At the r²SCAN with spin–orbit coupling level, p-type conduction in IrSiTe in P2_1/c, no. 14 (remark: The undoped crystal's own electrons and holes change the coefficient by 10 μV/K or more up to 10¹⁸ per cm³ at 900 K, and the second set's often at heavier doping and lower temperature too. Those values hang on the gap, and on giving electrons and holes the same relaxation time. r2SCAN usually makes a gap too narrow. HSE06 gives these bands a gap of 1.51 eV) shows a Seebeck coefficient (1e+18 cm⁻³ doping, 300 K) of 519 μV K⁻¹, a Seebeck coefficient (1e+19 cm⁻³ doping, 300 K) of 327 μV K⁻¹, a Seebeck coefficient (1e+20 cm⁻³ doping, 300 K) of 175 μV K⁻¹ and a Seebeck coefficient (1e+21 cm⁻³ doping, 300 K) of 70 μV K⁻¹.

According to r²SCAN with spin–orbit coupling, p-type conduction in RhSbS4 in C2/m, no. 12 (remark: The undoped crystal's own electrons and holes change the coefficient by 10 μV/K or more up to 10¹⁸ per cm³ at 900 K, and the second set's often at heavier doping and lower temperature too. Those values hang on the gap, and on giving electrons and holes the same relaxation time. r2SCAN usually makes a gap too narrow. HSE06 gives these bands a gap of 1.69 eV) has a Seebeck coefficient (1e+18 cm⁻³ doping, 300 K) of 700 μV K⁻¹, a Seebeck coefficient (1e+19 cm⁻³ doping, 300 K) of 502 μV K⁻¹, a Seebeck coefficient (1e+20 cm⁻³ doping, 300 K) of 308 μV K⁻¹ and a Seebeck coefficient (1e+21 cm⁻³ doping, 300 K) of 137 μV K⁻¹.

At the HSE06 with spin–orbit coupling level, electron carriers in C16H11Cl4CsO6 in P-1, no. 2 shows a Seebeck coefficient (1e+18 cm⁻³ doping, 300 K) of -645 μV K⁻¹, a Seebeck coefficient (1e+19 cm⁻³ doping, 300 K) of -446 μV K⁻¹, a Seebeck coefficient (1e+20 cm⁻³ doping, 300 K) of -251 μV K⁻¹ and a Seebeck coefficient (1e+21 cm⁻³ doping, 300 K) of -90 μV K⁻¹.

At the r²SCAN with spin–orbit coupling level, electron carriers in BaMg2Sb2 in P-3m1, no. 164 (remark: The undoped crystal's own electrons and holes change the coefficient by 10 μV/K or more up to 10¹⁸ per cm³ at 900 K, and the second set's often at heavier doping and lower temperature too. Those values hang on the gap, and on giving electrons and holes the same relaxation time. r2SCAN usually makes a gap too narrow. HSE06 gives these bands a gap of 1.14 eV) shows a Seebeck coefficient (1e+18 cm⁻³ doping, 300 K) of -524 μV K⁻¹, a Seebeck coefficient (1e+19 cm⁻³ doping, 300 K) of -328 μV K⁻¹, a Seebeck coefficient (1e+20 cm⁻³ doping, 300 K) of -148 μV K⁻¹ and a Seebeck coefficient (1e+21 cm⁻³ doping, 300 K) of -39 μV K⁻¹.